- gas-phase reaction GeMe3(CF3) → GeMe2(CF3) + Me: PBE0-D3(BJ) Ge-C bond length to the leaving ligand in the reactant 1.941 Å, summed Wiberg-Mayer bond order to the departing ligand 0.93, reciprocal of the compliance constant of the bond that breaks 266 N/m, QTAIM charge of the leaving ligand in the reactant -0.36 e, electronic bond dissociation energy without fragment relaxation 381 kJ mol⁻¹